{"formula": "polar orthorhombic HfO₂", "sg": "Pca2₁, No. 29", "case": "F–Zr complex (F_O–Zr_Hf)", "xc": "r2SCAN", "minimum computed energy of the pair at 3.26 Å relative to the pair at its shortest separation (total charge +1) [eV]": 0.01, "minimum computed energy of the pair at 3.52 Å relative to the pair at its shortest separation (total charge +1) [eV]": 0.00, "minimum computed energy of the pair at 4.02 Å relative to the pair at its shortest separation (total charge +1) [eV]": -0.01, "minimum computed energy of the pair at 4.34 Å relative to the pair at its shortest separation (total charge +1) [eV]": -0.01, "minimum computed energy of the pair at 4.46 Å relative to the pair at its shortest separation (total charge +1) [eV]": 0.00, "minimum computed energy of the pair at 4.75 Å relative to the pair at its shortest separation (total charge +1) [eV]": -0.01}